First-principles data

We ran r2SCAN on a (001)-oriented surface of LaPd₂SbP (P4/nmm, tetragonal) (outermost layer half a layer of Pd, subsurface Sb) and found that its vacuum work function is 4.6 eV.
We ran r2SCAN on the (100) surface of SmCoIn5 (P4/mmm) (ending in 3 In over SmCoIn2 and, on the other side, ending in SmCoIn2 over 3 In) and found that its surface energy averaged over both terminations is 0.99 J/m² and its half the trace of the mean surface stress tensor (tensile positive) is 1.7 N/m.
When a vacancy on the fluorine sublattice in BaSiF₆ (R3̄m, rhombohedral) (at the defect's most favorable μ limit) is calculated with r²SCAN with HSE06 band edges, the ΔEf(q = +1) with the Fermi energy at the VBM is -4.63 eV, the ΔEf(q = 0) with the Fermi energy at the VBM is 2.04 eV and the ΔEf(q = -1) with the Fermi energy at the VBM is 9.51 eV.
We ran r²SCAN with HSE06 band edges on interstitial yttrium in Y₃Ga₅O₁₂ garnet and found that its N_unpaired (q = +3) is 0.00, its N_unpaired (q = +2) is 1 and its N_unpaired (q = +1) is 0.00.
When interstitial arsenic in Al₄Sb₃As (P4̄3m, cubic) (at the defect's most favorable μ limit) is calculated with r²SCAN+rVV10 with HSE06 band edges (remark: further charges may be stable), the formation energy (EF = Eg/2) is 3.23 eV.
We ran r2SCAN on the (110) surface of B2 ScCd (Pm-3m) (ending in ScCd over ScCd) and found that its surface energy γ is 1.2 J/m².
We ran r²SCAN with HSE06 band edges on a vanadium-for-germanium substitution in Ag₂GeO₃ (P2₁2₁2₁, orthorhombic) and found that its trap level Et − Ev (0/+) is 1.23 eV and its trap depth Ec − Et (0/+) is 0.08 eV.
When a (011)-oriented surface of sanmartinite (ZnWO₄) (outermost layer O, subsurface Zn) is calculated with r2SCAN, the half the trace of the surface stress tensor (tensile positive) is 0.4 N/m.
We ran r2SCAN on a (102̄)-oriented surface of stoiberite (Cu₅V₂O₁₀) (outermost layer 0.5 O (out of 2 O), subsurface Cu (out of Cu₂O), half a layer of O, Cu, O, half a layer of O, CuO (out of Cu₂O), 1.5 O (out of 2 O) and VO) and found that its energy of the lowest unoccupied surface state below the CBM is 0.55 eV and its half the trace of the surface stress tensor (tensile positive) is 0.2 N/m.
When a vacancy on the oxygen sublattice in Sr₂Ca(BO₃)₂ (R3̄m, rhombohedral) is calculated with HSE06 (remark: further charges may be stable; The perfect crystal gains by a distortion that a defect or a carrier set off in another calculation, so it is probably unstable at 0 K, and these numbers are for the undistorted form), the trap level Et − Ev (+/2+) is 2.81 eV, the trap depth Ec − Et (+/2+) is 2.41 eV, the trap level Et − Ev (0/+) is 3.04 eV and the trap depth Ec − Et (0/+) is 2.18 eV.
When a (001)-oriented surface of MgP₄ (P2₁/c, monoclinic) (outermost layer Mg, subsurface P, from the bulk band edges) is calculated with HSE06, the valence band maximum below the vacuum level is 4.3 eV.
When SrLa2S2F4 (I4/mmm) is calculated with r²SCAN with HSE06 band edges (remark: only lower bounds), the Fermi-level limit for hole doping measured upward from the top of the valence band is 0.80 eV and the n-type pinning energy below the conduction band minimum is -0.48 eV.
When a (100)-oriented surface of HgIn₄Te₃ (Pmn2₁, orthorhombic) (outermost layer half a layer of Te, subsurface In) is calculated with r²SCAN+rVV10, the surface energy γ is 0.4 J/m².
When interstitial H in K3Au3Sb2 (R-3m) is calculated with r²SCAN+rVV10 with HSE06 band edges, the ZPL energy for hole capture by the 0 charge state is 1.03 eV, the reorganization energy for hole capture by the q = 0 defect is 0.42 eV, the emission peak energy for radiative hole capture in charge state 0 is 0.61 eV and the full width at half maximum of the emission band at 300 K for hole capture at charge 0 is 0.39 eV.
When a (100)-oriented surface of C₆H₈Cl₂CuN₂ (C2/m, monoclinic) (outermost layer H₂Cl, subsurface 2 H) is calculated with r²SCAN+rVV10, the energy of occupied surface states above the valence band maximum is 0.10 eV and the half the trace of the surface stress tensor (tensile positive) is 0.1 N/m.
When platinum on the zinc site in ZnPtF₆ (R3̄, rhombohedral) is calculated with DD-RSH-CAM, the trap level Et − Ev (+/2+) is 2.26 eV, the trap depth Ec − Et (+/2+) is 5.23 eV, the trap level Et − Ev (0/+) is 3.97 eV and the trap depth Ec − Et (0/+) is 3.52 eV.